1. beta-Ga2O3 (space group No. 12), complex formed by a Ga-site vacancy and a F substitutional on O, 4 O around the Ga site (mean 1.84 Å) and 3 Ga around the O site (mean 1.91 Å), M = 2 μ_B for charge 0, 1 μ_B for charge -1: DD-r²SCAN (remark: such values missed their lab check) structural relaxation energy of the q = 0 state from the atomic positions of the q = -1 state 1.24 eV, S (q = 0, from the q = -1 geometry) 29, effective mode energy in charge state 0, one-dimensional 0/-1 configuration coordinate 37 meV, structural relaxation energy of the q = -1 state from the atomic positions of the q = 0 state 1.64 eV, S (q = -1, from the q = 0 geometry) 38, effective mode energy in charge state -1, one-dimensional 0/-1 configuration coordinate 39 meV
2. cubic Ir (space group No. 225), (111) cleavage through a layer of substitutional W on Ir sites, W coverage 3.91 atoms nm⁻² or 1 per 4 primitive 1×1 cells, no net cell charge, cleavage through a 2.22 Å interlayer gap: DFT (r2SCAN) (remark: not checked against measurements) change in the work of rigid separation from the pure host value, per tungsten atom 0.60 eV, peak tensile stress in unrelaxed cleavage 44.6 GPa, relative change in cohesive strength (peak traction) vs. the pure crystal 5.0 %
3. amorphous In-Zn oxide (In:Zn = 1:3), Zn atom (bonded to 4 O at 1.91 to 1.97 Å), defect-free, quenched sample 7: DFT (r2SCAN) (remark: such values missed their lab check; a learned potential made the glass) ⁶⁷Zn quadrupole coupling constant (C_Q) -15.5 MHz, η_Q 0.77
4. a-InGaO (In:Ga = 2:1), In atom (bonded to 5 O; to 6 O without the defect; 2.17 Å from the defect) at an O vacancy (charge +2; the missing O was bonded to 3 In; nearest metals In at 2.2 Å, In at 2.3 Å, In at 2.5 Å, In at 3.4 Å and In at 3.4 Å): DFT (r2SCAN) (remark: not checked against measurements; a learned potential made the glass; without the cell's charged background, about 0.2 eV higher per unit of positive charge; with the core hole its sign may differ) In 1s BE shift (initial state only) vs. mean In BE of the defect-free film 0.30 eV, initial-state ΔBE(In 1s) vs. the same atom without the defect 0.65 eV
5. Ru(10-10) with 1.1×10¹⁴ cm⁻² F adsorbed on the terrace, etch step *RuO + *F → RuOF(g) (the Ru is an adatom, and takes F from the terrace), simulation cell with a 0.92 nm² cross-section parallel to the surface: rev-vdW-DF2//r²SCAN+rVV10 (remark: not checked against measurements; its electronic state is in doubt; r2SCAN+rVV10's magnetism here may be an artefact; the product is barely a minimum) ΔE_rxn before desorption of the products 0.45 eV
6. a-In–Ga–Zn–O with cation ratio In:Ga:Zn = 4:1:1, O atom (neighbours Zn at 1.91 Å (which has 4 O), In at 2.07 Å (5 O), In at 2.15 Å (4 O); 3.46 Å from the defect) at an O vacancy (charge 0; the missing O was bonded to 3 In and 1 Zn; nearest metals In at 1.9 Å, In at 2.2 Å, Zn at 2.5 Å, In at 2.6 Å and Ga at 3.2 Å): r²SCAN with half a core hole (remark: such values missed their lab check; a learned potential made the glass) O K-edge absorption onset shift relative to the same atom without the defect -0.94 eV, ΔE_centroid (O K-edge XAS, relative to the same atom without the defect) 0.14 eV
7. adsorbate-free NiAl(110), ordered monolayer of the carboxylic acid C12H24O2 (R-COOH → RCOO* + ½ H2, R = undecyl), packing density 4.33 molecules/nm², 1 per supercell: BEEF-vdW on rev-vdW-DF2 geometries (remark: this kind of calculation missed its lab check; such changes were mostly too negative) change in work function after coating (Δφ) -1.66 eV
8. 4H-SiC, complex formed by a Si-site vacancy and a vanadium substitutional on Si, 4H polytype, charge -1, spin 1, on the hexagonal site of Si and the quasi-cubic site of Si, about Cs symmetry, nucleus: Si with 4 C at 1.83 to 1.91 Å, 3.68 Å from the atom with the most spin, mean of 2 alike: PBEsol on HSE06 geometries (remark: the isotropic part lacks core polarization) isotropic HFCC of ²⁹Si 9.57 MHz, A_dip(²⁹Si) (A∥ = A_iso + 2A_dip) -0.58 MHz
9. the reaction HfCpCl3* + SiI3* → HfCpCl2* + SiClI3* on Si-terminated HfSi(210) (axes b < c < a): optB88-vdW//rev-vdW-DF2 (remark: the same calculation in rev-vdW-DF2 missed its lab check; an adsorbate has partly split; the barrier may be too low, as DFT didn't follow the whole path) activation energy relative to the separately adsorbed reactants 1.80 eV
10. Ag interstitial in a-Ta2O5, q = -1 e, Fermi level in mid-gap, arithmetic mean over the global-minimum sites of the cells: DFT (r2SCAN) (remark: not checked against measurements; a learned potential made the glass; the glass settled further in some cells; charge or spin leaves the guest in some cells) incorporation energy with respect to bulk Ag 3.50 eV, solution energy referenced to the isolated Ag atom 0.62 eV
11. α-cristobalite SiO2(101) surface with 4.9 single silanol groups/nm², reaction O-Si(OH)(OEt)2* + H2O → O-Si(OH)2(OEt)* + EtOH (co-reactant's ligand exchange; following O-H* + Si(OEt)4 → O-Si(OEt)3* + EtOH and then O-Si(OEt)3* + H2O → O-Si(OH)(OEt)2* + EtOH; the grafted Si is bonded to one O of the surface), calculated in a cell of 1.63 square nanometers: r²SCAN+rVV10 calculated thin-slab band gap with surface states for the starting surface 5.93 eV, calculated transition-state bandgap of the thin slab with surface states included 5.18 eV, calculated thin-slab band gap including surface states after the reaction and removal of any gaseous product 5.91 eV
12. bare In0.5Ga0.5As(110), Si atom (in Cl5Si2; bonded to 2 Cl and Si, and to As of the surface) of reacted Si2Cl6 (split into Cl5Si2 (on As) and Cl (on Ga)), coverage 0.69 per nm²: r²SCAN on r²SCAN+rVV10 geometries (remark: the alloy is an ordered stand-in; other products may be lower) ground-state Bader charge of Si 1.85 e, Bader charge on core-ionised Si, counting the hole's positive charge 0.69 e, increase in the adsorbate's Bader electron population with the core hole (an overestimate of the charge transfer) 0.86
13. h-BN, complex formed by a C substitutional on N and a C substitutional on B, at the measured lattice, charge 0, atom: C with 1 C at 1.37 Å and 2 B at 1.50 Å, part of the defect: HSE06 ΔSCF on r²SCAN geometries (remark: such values missed their lab check) C 1s core-level shift with respect to C_N in the -1 charge state 2.91 eV
14. amorphous Zn2SiO4, reaction Si-O + NH3 → Si-NH2 + H-O of one molecule with one Si-O bond, at one 1.6 Å bond picked for a low transition state, with the attacked Si bonded to 4 O, and the leaving O to 1 Si and 1 Zn at an angle of 109° to the bond, at the transition state: r²SCAN+rVV10 (remark: a learned potential made the glass; other bonds change too; leaves out any barrier to the bond's final parting) imaginary wavenumber ν̃‡ with the spectator glass atoms fixed 279 1/cm, separation between the Si under attack and the departing O 1.70 Å, interatomic distance from the attacked Si center to the N of the reacting molecule 2.65 Å, N(molecule)–H(transferred) distance 1.76 Å, d(O_leaving–H_transferred) 1.00 Å
15. A-type La2O3, complex formed by a N substitutional on O and a Ge substitutional on La, charge +3, spin 1/2, on the O site with 4 La at a mean 2.39 Å, about C1 symmetry, nucleus: La with 7 O at 2.30 to 2.82 Å, 3.64 Å from the atom with the most spin: hybrid DFT (HSE06) (remark: the isotropic part lacks core polarization) ¹³⁹La Fermi contact hyperfine coupling 7.22 MHz, anisotropic ¹³⁹La hyperfine coupling constant b (A∥ = a + 2b) 3.74 MHz
16. a regular Si-Si bond with added N near the interface of SiO2 on Si(001), 0.2 Å into the amorphous SiO2 from interface 2: HISS (remark: one site in one model; the defect moves or rebonds away from this site; not checked against measurements) E_bind (isolated N atom reference, E_F = E_VBM(Si), > 0 if bound) 5.80 eV, binding energy relative to an isolated N atom with the Fermi level at Si midgap (positive = bound) 5.10 eV
17. Na2Si2O5 with an amorphous structure, one H2O molecule: transition-state theory on r²SCAN on r²SCAN+rVV10 geometries (remark: not checked against measurements; a learned potential made the glass; for the intact gas, which may also react with the glass; uncertain by an order of magnitude or more; a real film may be far more permeable; in some cells one of the path's saddles is unconfirmed, so the barrier may be too low, or a lower path may be missing) log10 permeability in mol/(m s Pa) at 200 °C (dilute-gas limit, median of 5 cells) -20.3, log10 permeability in mol/(m s Pa) at 400 °C (dilute-gas limit, median of 5 cells) -19.0
18. reaction of HF2⁻ with Ge(OGeH3)(GeH3)2-GeH3 in water breaking the Ge-Ge bond (cluster model of Ge under native GeOx), 3 additional explicit water molecules, 1 M etchant, direct pathway without adduct formation: PBE0-D3(BJ)/SMD//B3LYP-D4 (remark: this method missed its lab check) ΔG_RC relative to isolated reactants (T = 25 °C) 24.3 kJ/mol, free energy of TS1 (forming Ge-F, breaking Ge-Ge) relative to isolated reactants at 25 °C 128.0 kJ/mol, ΔG of the intermediate vs. separated reactants (bond broken, new group bound to the center, 25 °C) 115.8 kJ/mol, G_rel of the 2nd TS (H transfer, 25 °C, reference: reactants at infinite separation) 128.2 kJ/mol, ΔG(separated reactants → product complex) at 25 °C 42.5 kJ/mol
19. surface reaction SiClCH3* → CH3* + SiCl* on tetragonal MoSi2(110) (Mo/Si termination): rev-vdW-DF2 (remark: this method missed its lab check) forward activation barrier from the adsorbed reactant 0.97 eV
20. Hf0.5Zr0.5O2:(Sc,P) in the polar Pca2₁ phase, on 6.25% and 6.25% of cation sites respectively, zero stress, single Hf14Zr14Sc2P2O64 SQS, single domain, axis 1 ∥ long axis, axis 3 ∥ P (fluorite reference): r²SCAN+rVV10 (remark: not checked against measurements; linear only in small strains) elastic modulus C11 342 GPa, elastic modulus C22 351 GPa, elastic modulus C33 345 GPa, elastic modulus C23 134 GPa, elastic modulus C13 109 GPa, elastic modulus C12 139 GPa
21. WS2 (2H polytype, P63/mmc) containing 3.7×10²⁰ F atoms per cm³ on 1% of its S lattice sites, 3D bulk layered phase, charge-neutral ordered dopants, undoped r2SCAN+rVV10 cell, dopant site with only a mirror plane (m), no spin-orbit: LAK on r²SCAN+rVV10 geometries (remark: not checked against measurements; another form is close in energy, and other methods may prefer it; one dopant per cell can't show mixed charge states) number of itinerant carriers in the host bands per dopant 0.00
22. hydroxylated monoclinic HfO2(-111), with 2.3 terminal OH and 2.3 bridging OH per nm², then modified (OH replaced by F: 4.6 per nm²), recoil ejection of Hf from the surface, kick along the outward normal to the Hf atom, which has 5 Hf-O and 2 Hf-F bonds to the surface and lies 1.19 Å below the highest atom, 1.31 nm² cell at 0 K, one trajectory after a recoil of 22.85 eV: r²SCAN molecular dynamics increase in potential energy at t = 10.35 fs 1.79 eV, increase in potential energy at t = 22.14 fs 4.90 eV, increase in potential energy at t = 35.44 fs 7.53 eV, increase in potential energy at t = 48.32 fs 10.34 eV, increase in potential energy at t = 67.9 fs 12.37 eV, increase in potential energy at t = 95.57 fs 12.62 eV
23. InGaZnO4 with an amorphous structure, reaction In-O + H2S → In-SH + H-O of one molecule with one In-O bond, for one 2.13 Å bond chosen as representative, with 6 O around the In under attack and 1 Ga plus 2 In around the leaving O, at 98° and 136° to the bond: rev-vdW-DF2 on r²SCAN+rVV10 geometries (remark: the same calculation in r2SCAN+rVV10 missed its lab check on reaction energies; a learned potential made the glass; other bonds change too; the search is unsure in glasses with a metal; the molecule falls apart with no barrier) overall reaction energy from the free gas molecule and guest-free glass to the product (negative if downhill) 1.95 eV
24. beta-Si3N4 (space group P63/m), Si on N's site next to interstitial H, on the N site with 3 Si neighbours at a mean 1.74 Å, net spin 1 μB at charge +1 and 0 μB at charge 0: HISS (remark: one charge is never the lowest (negative U); from an extrapolated curve; such barriers missed their lab check, and real ones can be far lower) hole capture barrier E_b (classical, CCD, initial charge state q = 0) 0.07 eV
25. reactant complex of the gas-phase ligand exchange TiCpCl3 + Al(CH3)3 → Ti(CH3)Cl3 + Al(CH3)2Cp, singlet state: PW6B95-D3(BJ)//ωB97X-D3(BJ) (remark: not checked against measurements) H − H(separated reactants) at 298 K -41.3 kJ/mol
26. tetragonal HfSiO4 (space group No. 141), complex formed by a Ti substitutional on Hf and a P substitutional on Si, charge -1, spin 1, about Cs symmetry, nucleus: O with 1 Si at 1.60 Å, 1 Hf at 2.12 Å and 1 Ti at 2.13 Å, 2.13 Å from the atom with the most spin: hybrid DFT (HSE06) isotropic hyperfine parameter a for ¹⁷O 5.45 MHz, electron–nuclear dipolar coupling constant T for ¹⁷O (A∥ = A_iso + 2T) -0.17 MHz, C_Q(¹⁷O) -2.91 MHz, quadrupolar asymmetry parameter η_Q 0.64, site spin magnetisation (Voronoi-cell integration) 0.042 electrons, spin-up minus spin-down s occupation in the atom's PAW sphere -0.001 electrons
27. initially bare tetragonal SrTiO3(001), TiO2-ended, after adsorbing 2.5 HF per nm², 1.21 nm² cell: r²SCAN+rVV10 (remark: a rebuilt layer, which a real surface needn't reach) initial mean Bader charge of surface Ti later bonded to 2 added F 2.29 e, q_Ti from Bader analysis, averaged over surface Ti with 2 bonded added F, after modification 2.36 e, mean Ti–O back-bond length before modification, for back bonds that stay intact, surface Ti bonded to 2 of the added F 1.926 Å, average backbond length to O after the modification for surface Ti bound to 2 of the added F (intact backbonds only) 1.934 Å
28. a-In–Ga–Zn–O with cation ratio In:Ga:Zn = 1:2:1, Zn atom (bonded to 4 O at 1.93 to 1.97 Å), sample 6, generated by quenching, no defect introduced: HSE06 on r²SCAN geometries (remark: such values missed their lab check; a learned potential made the glass) ⁶⁷Zn quadrupole coupling constant (C_Q) 13.5 MHz
29. the aqueous cleavage of the Si-N bond of Si(NH2)F2-N(SiH3)2 (a cluster model of silicon nitride) by HF with HCl, 3 further explicit waters, etchant at 1 mol/L, its parts already together, associative path: ωB97M-V/SMD//B3LYP-D4 (remark: this method missed its lab check; the change with temperature is unreliable; a structure keeps a stray imaginary mode; probably overstates the barrier, as another protonated group would leave first; ωB97M-V's Si-N barriers are far below those from measured etch rates) Gibbs free energy barrier at 80 °C (largest rise from the reactants or any preceding minimum) 34.2 kJ/mol, log10(k_Eyring/s⁻¹) per bond at 80 °C with 1 mol/L pre-associated etchant 7.8
30. tetragonal ordered Mg0.5Zn0.5Se (space group No. 115), Ga substitutional on Zn, atomically ordered alloy: r²SCAN+rVV10 (remark: this charge state isn't settled) r_min(Ga–Se), charge state q = 0 2.60 Å, displacement of Ga from the lattice site in charge state 0 0.04 Å
31. Ca-doped polar orthorhombic Hf0.75Zr0.25O2 (Pca2₁) with Ca on 6.25% of cation sites and charge-compensating vacancies on 3.12% of O sites, stress-free, one Hf23Zr7Ca2O62 SQS, most favourable unconstrained ferroelectric reversal path identified in a cell of 32 f.u.: HSE06 on r²SCAN+rVV10 geometries calculated bandgap (at the transition state) 5.3 eV
32. P42/nmc tetragonal ZrO2 containing 3.12% silicon and 3.12% titanium on the metal sites, unstressed, disorder represented by a single Zr30SiTiO64 quasirandom cell: r²SCAN+rVV10 mass per unit volume 5.949 g cm⁻³, effective polar phonon frequency 221 1/cm